Simulation summary

With optB88-vdW//rev-vdW-DF2, we obtain for the elementary step BH2Cl* + * → BHCl* + H* on Mo(110) (remark: not checked against measurements) a reaction energy (each species adsorbed separately) of 0.02 eV. With HSE06 on r²SCAN geometries, we obtain for a Zn atom (bonded to 4 O at 1.91 to 2.07 Å) in a-Ga-Zn-O (cation ratio Ga:Zn = 1:2) (melt-quench model no. 2, without defects) (remark: such values missed their lab check; a learned potential made the glass) a quadrupole coupling C_Q of ⁶⁷Zn of -21.2 MHz. Calculations on the gas-phase reaction Ta(NtBu)(OEt)3 → Ta(NtBu)(OEt)2 + OEt with PBE0-D3(BJ) yield a Ta-O distance to the leaving ligand in the reactant of 1.898 Å, a total Wiberg-Mayer bond order to the leaving ligand of 0.92, a relaxed force constant of the bond that breaks of 390 N/m, a Bader charge on the leaving ligand in the reactant of -0.62 e and an electronic dissociation energy to unrelaxed fragments of 499 kJ/mol. Calculations on O(ads) on CoSi2(111) (Si termination, CO precoverage 3.6 nm⁻²) (surface cell area 1.12 nm²) with optB88-vdW//rev-vdW-DF2 (remark: the same calculation in rev-vdW-DF2 missed its lab check on clean surfaces) yield a formation energy (against H2O(g) and H2(g)) of -0.23 eV and a change in adsorption energy from the clean surface (positive if weaker) of 0.01 eV. With one-shot HSE06 on r²SCAN+rVV10 orbitals and geometries, we obtain for a substrate-free ZrO2 film 6 cation layers thick, cut parallel to the (100) plane of the monoclinic P21/c crystal (O-to-N exchange at 3:2, 1× per face per 28 Å² cell) (remark: not checked against measurements) a surface energy (mean of both faces, relative to the crystal and free NH3 and H2O at 0 K) of 4.24 J/m², an energy relative to the bulk monoclinic (P21/c) phase and free NH3 and H2O at 0 K of 1220.7 meV per cation, an energy change from the bare film (per 3 O replaced by 2 N, taking up NH3 and giving off H2O, negative if favorable) of 4.513 eV and a change in ionisation energy from the bare film (from the bulk band edge, mean of both faces) of -1.85 eV. Calculations on the gas-phase dissociative electron attachment e⁻ + PH2(SMe) → PH2 + SMe⁻ with ωB97M-V//ωB97X-D3(BJ) (remark: not checked against measurements) yield a thermochemical threshold energy at 0 K of 0.95 eV. Calculations on the gas-phase dissociation Al(vinyl)2⁻ → Al(vinyl) + C2H3⁻ with ωB97M-V//ωB97X-D3(BJ) (remark: not checked against measurements) yield a dissociation energy at 0 K of 2.61 eV. Calculations on the gas-phase reaction Al(CH3CH(CH3)O)(CH3)2 + cyclo[OSiH2OSiH2OSiH2] → Al(OSiH2OSiH2OSiH2CH3)(CH3CH(CH3)O)(CH3) (second reactant: a molecular model of a siloxane ring of three Si; surface modeled: silica) with transition-state theory with Eckart tunneling on PW6B95-D3(BJ)//ωB97X-D3(BJ) (remark: not checked against measurements) yield a log10 of the rate constant in cm³ molecule⁻¹ s⁻¹ (100 °C, high-pressure limit) of -20.3, a log10 of the rate constant in cm³ molecule⁻¹ s⁻¹ (200 °C, high-pressure limit) of -19.5, a log10 of the rate constant in cm³ molecule⁻¹ s⁻¹ (300 °C, high-pressure limit) of -19.0 and a log10 of the rate constant in cm³ molecule⁻¹ s⁻¹ (400 °C, high-pressure limit) of -18.6. With scalar-relativistic r²SCAN, we obtain for an isolated pair of neutral Mg and Ta atoms (lowest electronic state found, the interaction energy over the bare nuclei's repulsion) (remark: not checked against measurements; lacks spin-orbit coupling, which matters here) a screening function (1.5 Å apart) of 0.00178, a screening function (1.6 Å apart) of 0.00135, a screening function (1.8 Å apart) of 0.000764, a screening function (2 Å apart) of 0.000384, a screening function (2.2 Å apart) of 0.000119 and a screening function (2.4 Å apart) of -3.94e-05. Calculations on the oxidation of the Si-Si bond in the silicon cluster model SiH(SiH3)2-SiH3 by H2O2 in aqueous solution (3 additional explicit water molecules, 1 M etchant, stepwise oxidation) with PBE0-D3(BJ)/SMD//B3LYP-D4 (remark: this method missed its lab check) yield a Gibbs energy barrier at 25 °C (largest rise from the reactants or any minimum reached first) of 118.8 kJ/mol and a log10 of the Eyring rate per bond in s⁻¹ (25 °C, 1 mol/L of etchant) of -8.0. With DD-RSH-CAM, we obtain for lanthanum incorporated on the cerium sublattice in ceria (CeO2) (remark: less sure for a partly filled d or f shell; r2SCAN misplaces the host's 4f levels; this method missed its lab check) a transition level above valence band (+3/+2) of 1.06 eV, a transition level below conduction band (+3/+2) of 4.07 eV, a transition level above valence band (+2/+1) of 1.32 eV, a transition level below conduction band (+2/+1) of 3.81 eV, a transition level above valence band (+1/-1) of 1.50 eV and a transition level below conduction band (+1/-1) of 3.64 eV. Calculations on a loss peak (mostly the O-H stretch of hydrogen-bonded OH bonded to Si; the lower in wavenumber of 2 such) in the infrared difference spectrum (after less before, reacting groups only, field normal to the surface, 20 cm-1 line width) of the step O-H* + SiMe3Cl → O-SiMe3* + HCl on amorphous SiO2 with 4.1 OH per nm² (1.5 nm² cell) with r²SCAN+rVV10 (remark: not checked against measurements; one small patch, and a learned potential made the glass; the product may have lower forms) yield an infrared intensity lost (per cell, as that of one line of the same height) of 31 km/mol. Calculations on the Ba + Cl dissociation channel of the isolated BaCl molecule with CCSD(T)//ωB97X-D3(BJ) (remark: not checked against measurements) yield a bond dissociation energy at 0 K of 4.53 eV. With r²SCAN ΔSCF on r²SCAN+rVV10 geometries, we obtain for an F atom (bonded to Ta; F-Ta 1.87 Å) of intact adsorbed TaF5 on clean Ru(0001) surface (coverage 0.99 × 10¹⁴ cm⁻²) (remark: its lab check passed, but had no case like this) a core-level F 1s binding energy (from the Fermi level, calibrated to one measured line) of 684.33 eV. With LAK on r²SCAN geometries, we obtain for an O atom (bonded to 1 Ga and 3 Zn; 2.84 Å from the defect) at an O vacancy holding one H (charge -1; as H on metal; the missing O was bonded to 2 In and 2 Zn; nearest metals Zn at 1.7 Å, Zn at 1.9 Å, In at 2.7 Å, In at 2.7 Å and Ga at 3.2 Å) in InGaZnO4 quenched into the amorphous state at 270 K ps⁻¹ (remark: such values missed their lab check; a learned potential made the glass; metals trap two of the electrons, and in HSE06 such forms are almost never as stable as charge +1; includes a lasting rearrangement of the glass; the sign means little, as η is near 1) a quadrupole coupling C_Q of ¹⁷O of 2.92 MHz. Calculations on a pair of neutral Ag and Lu atoms in vacuum (energies in the center-of-mass system, collision at zero impact parameter, lowest state found) with scalar-relativistic Hartree-Fock (remark: not checked against measurements) yield a distance of closest approach (at 1000 eV) of 0.719 Å and a distance of closest approach (at 3000 eV) of 0.530 Å. Calculations on adsorbed AlF on Al/Rh-terminated RhAl(110) with rev-vdW-DF2 (remark: this method missed its lab check) yield an adsorption energy (negative if bound) of -2.89 eV and a formation energy (against Al(s), HF(g) and H2(g)) of -2.84 eV. Calculations on the initial uptake of tetrakis(tert-butoxo)hafnium after the inhibitor bis(dimethylamino)dimethylsilane (100 Pa; a layer with a one-molecule gap in each cell wherever it stays) on adsorbate-free W(110) against non-crystalline Si3N4 with 4.3 NH2 and 4.3 NH per square nanometre (precursor partial pressure 10 Pa) with transition-state theory on r²SCAN+rVV10 (no better than guessing on published processes) (remark: this method missed its lab check on sticking probabilities; first steps on ideal surfaces, not a film's selectivity; one patch of a glass that a learned potential made; the slab has a lower form; this approach missed its lab check on selectivity; uptake on W(110) is rough) yield a log10 of the uptake rate on W(110) over that on Si3N4 (150 °C) of -2.0, a log10 of the uptake rate on W(110) over that on Si3N4 (250 °C) of -2.5 and a log10 of the uptake rate on W(110) over that on Si3N4 (350 °C) of -2.1. With rev-vdW-DF2, we obtain for the elementary step CH3CNCH3* → CH3NCCH2* + H* on the Si-terminated (011) surface of MnP-type RhSi (axes b < a < c) (remark: not checked against measurements) a reaction energy (each species adsorbed separately) of 0.39 eV. With harmonic transition-state theory on RPBE//rev-vdW-DF2, we obtain for the reaction Al(CH3)3* → Al(CH3)2* + CH3* on Al/Ni-terminated NiAl(110) precovered with 5.3 CH3 per nm² (surface cell area 0.94 nm²) (remark: the saddle has no imaginary mode on a rigid slab; may be too fast, as any rise to the separated fragments isn't counted; the reactant is unbound in this method, so this means little) a log10 of the forward rate constant in s⁻¹ (200 °C) of 10.8, a log10 of the forward rate constant in s⁻¹ (300 °C) of 11.0 and a log10 of the forward rate constant in s⁻¹ (400 °C) of 11.2. Calculations on Sb on Si's site in diamond cubic Si in Fd-3m (charge +1, no free-carrier scattering, 1e20 defects/cm³) with PBEsol (partly with r²SCAN force constants) + T-matrix and Boltzmann transport (remark: the same calculation in r2SCAN missed its lab check on dopants that give free carriers) yield a reduction of the lattice thermal conductivity at 300 K of 51 % and an added thermal resistivity at 300 K of 8.1 m K/kW. Calculations on CH2C(C)OH adsorbed on Cu(111) with RPBE//rev-vdW-DF2 (remark: the same calculation in rev-vdW-DF2 missed its lab check) yield a formation energy (against CH4(g), H2O(g) and H2(g)) of 6.13 eV. With HSE06 on r²SCAN geometries, we obtain for an interstitial K atom in porous organosilicate glass (SiCOH) with two methyls per three Si atoms (E_F = E_CBM − E_g/2) (remark: not checked against measurements; the glass is a bond-switching model) a most stable charge state of 1 e. Calculations on In-site Ge in free-standing InSe single layer with r²SCAN+rVV10 (remark: not checked against measurements) yield a formation energy when neutral (from diamond-structure Ge and solid In) of 1.82 eV.